VASP (PBE+U) gives the Ba–O defect in a layer of Ga21In15N36 of thickness 10 nm a defect level above the VBM of 0.5556 eV, an electron capture barrier of 0.514 eV and a common logarithm of the Shockley–Read–Hall recombination lifetime of -4.74 s.
r2SCAN gives the (011) surface of Sr2Pd2Cd (Immm) a work function Φ of 3.14 eV.